Computed values

Crystal & Symmetry & System & Theory & Result & expt. \\
\hline
Nb7Fe4Ge2 & C2/m, #12 & double counting: fixed, bands: r2scan, kelvin: 600 & r2SCAN+DMFT at 600 K with a fixed double counting, paramagnetic & PM-state E_gap (DMFT) 0.0 eV & - \\
Co7B & Im-3m, #229 & double counting: fixed, bands: pbesol, kelvin: 600 & PBEsol+DMFT at 600 K with a fixed double counting, paramagnetic & PM-state E_gap (DMFT) 0.0 eV; DMFT mass enhancement 1/Z 3.09; coefficient of the T-linear electronic heat capacity per formula unit in DMFT 272.3 mJ/(mol K²); largest dynamically screened local magnetic moment along a single axis in the paramagnetic phase (DMFT) 1.28 μ_B; largest single-axis instantaneous local moment from dynamical mean-field theory 1.75 μ_B & - \\
La2FeTiPN3 & P4/nmm, #129 & double counting: fixed, bands: pbesol, kelvin: 600 & PBEsol+DMFT at 600 K with a fixed double counting, paramagnetic & PM-state E_gap (DMFT) 0.0 eV; DMFT mass enhancement 1/Z 1.68; coefficient of the T-linear electronic heat capacity per formula unit in DMFT 10.9 mJ/(mol K²); largest dynamically screened local magnetic moment along a single axis in the paramagnetic phase (DMFT) 0.64 μ_B; largest single-axis instantaneous local moment from dynamical mean-field theory 1.93 μ_B & - \\
V3Mn2Fe & P-3m1, #164 & double counting: fixed, bands: pbesol, kelvin: 600 & PBEsol+DMFT at 600 K with a fixed double counting, paramagnetic & PM-state E_gap (DMFT) 0.0 eV; DMFT mass enhancement 1/Z 1.36; coefficient of the T-linear electronic heat capacity per formula unit in DMFT 17.6 mJ/(mol K²); largest dynamically screened local magnetic moment along a single axis in the paramagnetic phase (DMFT) 0.48 μ_B; largest single-axis instantaneous local moment from dynamical mean-field theory 1.84 μ_B & - \\
Mn3CoNiB5 & Cmcm & double counting: fixed, bands: r2scan, kelvin: 600 & r2SCAN+DMFT at 600 K with a fixed double counting, paramagnetic & PM-state E_gap (DMFT) 0.0 eV; largest dynamically screened local magnetic moment along a single axis in the paramagnetic phase (DMFT) 1.17 μ_B; largest single-axis instantaneous local moment from dynamical mean-field theory 2.17 μ_B & - \\
KBaFeRu3As4 & Pmm2, #25 & double counting: fixed, bands: r2scan, kelvin: 600 & r2SCAN+DMFT at 600 K with a fixed double counting, paramagnetic & PM-state E_gap (DMFT) 0.0 eV; largest dynamically screened local magnetic moment along a single axis in the paramagnetic phase (DMFT) 1.00 μ_B; largest single-axis instantaneous local moment from dynamical mean-field theory 2.03 μ_B & - \\
CrTiN2 & R-3m, #166 & - & PBEsol+DMFT at 600 K with a fixed double counting, paramagnetic & PM-state E_gap (DMFT) 0.0 eV; largest single-axis instantaneous local moment from dynamical mean-field theory 2.55 μ_B; largest dynamically screened local magnetic moment along a single axis in the paramagnetic phase (DMFT) 2.04 μ_B & - \\
ScTi3CoPd11 & Amm2 & double counting: fixed, bands: pbesol, kelvin: 300 & PBEsol+DMFT at 300 K with a fixed double counting, paramagnetic & PM-state E_gap (DMFT) 0.0 eV; DMFT mass enhancement 1/Z 2.37; coefficient of the T-linear electronic heat capacity per formula unit in DMFT 64.8 mJ/(mol K²); largest dynamically screened local magnetic moment along a single axis in the paramagnetic phase (DMFT) 0.92 μ_B; largest single-axis instantaneous local moment from dynamical mean-field theory 1.64 μ_B & - \\
Mg2ScTi2VN6 & P3m1 & double counting: following, bands: pbesol, kelvin: 600 & PBEsol+DMFT at 600 K, paramagnetic & PM-state E_gap (DMFT) 0.0 eV; DMFT mass enhancement 1/Z 1.34; coefficient of the T-linear electronic heat capacity per formula unit in DMFT 9.4 mJ/(mol K²); largest dynamically screened local magnetic moment along a single axis in the paramagnetic phase (DMFT) 0.43 μ_B; largest single-axis instantaneous local moment from dynamical mean-field theory 1.73 μ_B & - \\
KNaTi2Te4 & P-3m1 & double counting: fixed, bands: r2scan, kelvin: 600 & r2SCAN+DMFT at 600 K with a fixed double counting, paramagnetic & PM-state E_gap (DMFT) 0.0 eV; largest dynamically screened local magnetic moment along a single axis in the paramagnetic phase (DMFT) 0.79 μ_B; largest single-axis instantaneous local moment from dynamical mean-field theory 1.61 μ_B & - \\
tetragonal ferrous sulfide & - & u: 6.8, double counting: fixed, bands: r2scan, kelvin: 600 & r2SCAN+DMFT at 600 K with U = 6.8 eV and a fixed double counting, paramagnetic & PM-state E_gap (DMFT) 0.0 eV; largest dynamically screened local magnetic moment along a single axis in the paramagnetic phase (DMFT) 0.76 μ_B; largest single-axis instantaneous local moment from dynamical mean-field theory 2.09 μ_B & FeS (P-62c): band gap 0.1 eV (p-type) \\
Sc4Mn2CH & Fd-3m & double counting: fixed, bands: pbesol, kelvin: 600 & PBEsol+DMFT at 600 K with a fixed double counting, paramagnetic & PM-state E_gap (DMFT) 0.0 eV; largest dynamically screened local magnetic moment along a single axis in the paramagnetic phase (DMFT) 2.95 μ_B; largest single-axis instantaneous local moment from dynamical mean-field theory 3.24 μ_B & - \\
Fe3AlC & R-3m, #166 & double counting: fixed, bands: pbesol, kelvin: 600 & PBEsol+DMFT at 600 K with a fixed double counting, paramagnetic & PM-state E_gap (DMFT) 0.0 eV; DMFT mass enhancement 1/Z 2.45; coefficient of the T-linear electronic heat capacity per formula unit in DMFT 60.0 mJ/(mol K²); largest dynamically screened local magnetic moment along a single axis in the paramagnetic phase (DMFT) 0.92 μ_B; largest single-axis instantaneous local moment from dynamical mean-field theory 1.94 μ_B & - \\
MoMn & Fd-3m, #227 & double counting: fixed, bands: r2scan, kelvin: 600 & r2SCAN+DMFT at 600 K with a fixed double counting, paramagnetic & PM-state E_gap (DMFT) 0.0 eV; largest single-axis instantaneous local moment from dynamical mean-field theory 2.60 μ_B & - \\
Fe9Al13Ge2 & C2/m, #12 & double counting: fixed, bands: pbesol, kelvin: 600 & PBEsol+DMFT at 600 K with a fixed double counting, paramagnetic & PM-state E_gap (DMFT) 0.0 eV; DMFT mass enhancement 1/Z 1.28; coefficient of the T-linear electronic heat capacity per formula unit in DMFT 15.0 mJ/(mol K²); largest dynamically screened local magnetic moment along a single axis in the paramagnetic phase (DMFT) 0.18 μ_B; largest single-axis instantaneous local moment from dynamical mean-field theory 1.65 μ_B & - \\
La10CoPdBi10 & P-4, #81 & double counting: fixed, bands: r2scan, kelvin: 600 & r2SCAN+DMFT at 600 K with a fixed double counting, paramagnetic & PM-state E_gap (DMFT) 0.0 eV; largest dynamically screened local magnetic moment along a single axis in the paramagnetic phase (DMFT) 1.31 μ_B; largest single-axis instantaneous local moment from dynamical mean-field theory 1.64 μ_B & - \\
TaVFe2SnSb & P-4m2, #115 & double counting: fixed, bands: r2scan, kelvin: 600 & r2SCAN+DMFT at 600 K with a fixed double counting, paramagnetic & PM-state E_gap (DMFT) 0.0 eV; largest dynamically screened local magnetic moment along a single axis in the paramagnetic phase (DMFT) 0.51 μ_B; largest single-axis instantaneous local moment from dynamical mean-field theory 1.85 μ_B & - \\
GaTi4N3 & P63/mmc, #194 & - & PBEsol+DMFT at 600 K with a fixed double counting, paramagnetic & PM-state E_gap (DMFT) 0.0 eV; DMFT mass enhancement 1/Z 1.18; coefficient of the T-linear electronic heat capacity per formula unit in DMFT 3.6 mJ/(mol K²); largest single-axis instantaneous local moment from dynamical mean-field theory 1.55 μ_B; largest dynamically screened local magnetic moment along a single axis in the paramagnetic phase (DMFT) 0.06 μ_B & - \\
Li5Fe4Co2As6 & P2, #3 & double counting: fixed, kelvin: 600 & PBEsol+DMFT at 600 K with a fixed double counting, paramagnetic & PM-state E_gap (DMFT) 0.0 eV; DMFT mass enhancement 1/Z 2.60; coefficient of the T-linear electronic heat capacity per formula unit in DMFT 62.3 mJ/(mol K²); largest dynamically screened local magnetic moment along a single axis in the paramagnetic phase (DMFT) 1.30 μ_B; largest single-axis instantaneous local moment from dynamical mean-field theory 2.14 μ_B & - \\
Ni9Pt & P4/mmm, #123 & double counting: fixed, bands: pbesol, kelvin: 600 & PBEsol+DMFT at 600 K with a fixed double counting, paramagnetic & PM-state E_gap (DMFT) 0.0 eV; DMFT mass enhancement 1/Z 2.04; coefficient of the T-linear electronic heat capacity per formula unit in DMFT 172.9 mJ/(mol K²); largest dynamically screened local magnetic moment along a single axis in the paramagnetic phase (DMFT) 0.33 μ_B; largest single-axis instantaneous local moment from dynamical mean-field theory 1.05 μ_B & - \\
TiW3Fe4 & Im-3m & double counting: fixed, bands: r2scan, kelvin: 600 & r2SCAN+DMFT at 600 K with a fixed double counting, paramagnetic & PM-state E_gap (DMFT) 0.0 eV & - \\
WMn3Al4Si4 & C2, #5 & - & PBEsol+DMFT at 600 K with a fixed double counting, paramagnetic & PM-state E_gap (DMFT) 0.0 eV; DMFT mass enhancement 1/Z 1.56; coefficient of the T-linear electronic heat capacity per formula unit in DMFT 48.9 mJ/(mol K²); largest single-axis instantaneous local moment from dynamical mean-field theory 2.02 μ_B; DMFT local moment m_loc on long timescales 0.64 μ_B & - \\
TiCrGe & Pnma, #62 & double counting: fixed, bands: pbesol, kelvin: 600 & PBEsol+DMFT at 600 K with a fixed double counting, paramagnetic & PM-state E_gap (DMFT) 0.0 eV; DMFT mass enhancement 1/Z 1.63; coefficient of the T-linear electronic heat capacity per formula unit in DMFT 9.7 mJ/(mol K²); DMFT local moment m_loc on long timescales 0.85 μ_B; instantaneous local moment (DFT+DMFT) 2.26 μ_B & - \\
Zr3Ti3MnSb2 & P-62m, #189 & double counting: fixed, bands: pbesol, kelvin: 600 & PBEsol+DMFT at 600 K with a fixed double counting, paramagnetic & PM-state E_gap (DMFT) 0.0 eV; DMFT mass enhancement 1/Z 1.33; coefficient of the T-linear electronic heat capacity per formula unit in DMFT 24.2 mJ/(mol K²); DMFT local moment m_loc on long timescales 0.88 μ_B; instantaneous local moment (DFT+DMFT) 2.24 μ_B & - \\